According to r2SCAN, Zn4Pt3PdSr2 in P-4m2, tetragonal has a reflectance at a wavelength of 450 nm of 52 %, a reflectance at a wavelength of 550 nm of 63 %, a reflectance at a wavelength of 633 nm of 64 % and a reflectance at a wavelength of 650 nm of 64 %. At the r2SCAN level, Pt2Rh4Mg2B in I4/mmm, tetragonal shows a reflectance at a wavelength of 450 nm of 59 %, a reflectance at a wavelength of 550 nm of 59 %, a reflectance at a wavelength of 633 nm of 64 % and a reflectance at a wavelength of 650 nm of 65 %. At the r²SCAN+rVV10 level, HgCsCl2 in I4/mmm, tetragonal shows a reflectance at a wavelength of 450 nm of 17 %, a reflectance at a wavelength of 550 nm of 22 %, a reflectance at a wavelength of 633 nm of 18 % and a reflectance at a wavelength of 650 nm of 18 %. According to r2SCAN, IrHf in P21/m, monoclinic has a reflectance at a wavelength of 450 nm of 45 %, a reflectance at a wavelength of 550 nm of 49 %, a reflectance at a wavelength of 633 nm of 53 % and a reflectance at a wavelength of 650 nm of 54 %.